Computed values

[r²SCAN] In2Pt9Sb [P4/mmm]: unscreened plasma energy of free electrons = 2.54 eV, least unscreened plasma energy over polarisations = 2.47 eV, lowest plasmon = 22.36 eV, sunlight absorbed by an opaque piece = 39 %, daylight through a 10 nm film = 11 %, width of hyperbolic range = 0.00 eV
[r²SCAN] Au3Pt2Sr [P6/mmm]: unscreened plasma energy of free electrons = 5.07 eV, least unscreened plasma energy over polarisations = 4.77 eV, plasmonic quality −ε1/ε2 at 633 nm = 0.31, sunlight absorbed by an opaque piece = 41 %, daylight through a 10 nm film = 31 %, width of hyperbolic range = 0.00 eV
[r²SCAN] Ba2GaPd4Sn [P-3m1]: unscreened plasma energy of free electrons = 4.94 eV, least unscreened plasma energy over polarisations = 0.94 eV, lowest plasmon = 9.49 eV, plasmonic quality −ε1/ε2 at 633 nm = 0.23, sunlight absorbed by an opaque piece = 40 %, daylight through a 10 nm film = 46 %
[r²SCAN] GdP2Ru2 [I4/mmm]: unscreened plasma energy of free electrons = 3.59 eV, least unscreened plasma energy over polarisations = 3.31 eV, lowest plasmon = 18.16 eV, sunlight absorbed by an opaque piece = 49 %, daylight through a 10 nm film = 28 %, width of hyperbolic range = 0.00 eV
[r2SCAN+rVV10] ZnGa3Sb4 [I-42m]: unscreened plasma energy of free electrons = 3.72 eV, lowest plasmon = 14.25 eV, sunlight absorbed by an opaque piece = 63 %, daylight through a 10 nm film = 43 %, width of hyperbolic range = 0.00 eV, mean interband ε2 from 800 to 2500 nm = 5.2
[r²SCAN] AuRhTa2 [P4mm]: unscreened plasma energy of free electrons = 4.23 eV, least unscreened plasma energy over polarisations = 2.62 eV, lowest plasmon = 14.73 eV, sunlight absorbed by an opaque piece = 44 %, daylight through a 10 nm film = 17 %, width of hyperbolic range = 0.00 eV
[r²SCAN] In4Mg4Sr [P4_2/nmc]: unscreened plasma energy of free electrons = 3.50 eV, least unscreened plasma energy over polarisations = 1.68 eV, lowest plasmon = 10.80 eV, plasmonic quality −ε1/ε2 at 633 nm = 0.58, sunlight absorbed by an opaque piece = 28 %, daylight through a 10 nm film = 17 %
[r²SCAN] AsB2Nb4Sn [P-6m2]: unscreened plasma energy of free electrons = 3.44 eV, least unscreened plasma energy over polarisations = 3.36 eV, lowest plasmon = 19.82 eV, sunlight absorbed by an opaque piece = 48 %, daylight through a 10 nm film = 25 %, width of hyperbolic range = 0.00 eV